DFT results

Cs2FeCdSi6N6 [Fm-3m]
functional: DFT (PBE)
remark: doubtful
formation energy: 0.39 eV/atom